DFT results

According to r²SCAN, BaBe4Mg (P6/mmm) (without spin polarization) has a formation enthalpy of 0.30 eV/atom.